| Formula | Symmetry | Method | Result |
|---|---|---|---|
| BaGa4O7 | P63/m | r²SCAN | me* (∥ ab) 0.31 m0; c-axis electron effective mass 0.35 m0 |
| Na3AlAs2 | Ibam | r²SCAN | c-axis electron effective mass 0.16 m0; me* along a 0.18 m0; effective electron mass in the b direction 0.25 m0 |
| La2ZrS5 | Pnma | r²SCAN | effective electron mass in the b direction 0.72 m0; c-axis electron effective mass 0.84 m0; me* along a 1.1 m0 |
| Fr2SnO3 | Cmcm | r²SCAN | c-axis electron effective mass 0.28 m0; me* along a 0.30 m0; effective electron mass in the b direction 0.33 m0 |
| Ca2PdO3 | Immm | r²SCAN | effective electron mass in the b direction 0.19 m0; c-axis electron effective mass 2.2 m0; me* along a 6.6 m0 |
| chalcostibite CuSbS2 | Pnma | r2SCAN+rVV10 | me* along a 0.49 m0; effective electron mass in the b direction 0.55 m0; c-axis electron effective mass 0.91 m0 |
| CsSi3As3 | Pbam | r2SCAN+rVV10 | c-axis electron effective mass 0.14 m0; effective electron mass in the b direction 2.5 m0; me* along a 6.9 m0 |
| LiPN2 | P43212 | r²SCAN | me* (∥ ab) 0.66 m0; c-axis electron effective mass 0.68 m0 |
| Ba3SrIrO6 | R-3c | r²SCAN | me* (∥ ab) 4.3 m0; c-axis electron effective mass 7.8 m0 |
| Ag2OsBr6 | R-3 | r2SCAN+rVV10 | me* (∥ ab) 4.6 m0; c-axis electron effective mass 4.2 m0 |
| Ce(OH)2Cl | P21/m | r2SCAN+U | effective electron mass in the b direction 38 m0 |
| LiAgPdF6 | P-31c | r²SCAN | me* (∥ ab) 9.1 m0; c-axis electron effective mass 2.7 m0 |